Simulation summary

DD-PBE0 on HSE06 geometries gives Mo on the Hf site (Mo_Hf) in monoclinic HfO2 (No. 14) (charge -1, spin 3/2, about C1 symmetry, nucleus: Hf with 7 O at 2.05 to 2.24 Å, 3.16 Å from the atom with the most spin) (remark: hardly checked against measurements for such a metal; the isotropic part lacks core polarization) an isotropic component of the ¹⁷⁷Hf hyperfine tensor of 7.75 MHz and a ¹⁷⁷Hf anisotropic hyperfine parameter b (A∥ = a + 2b) of -0.17 MHz.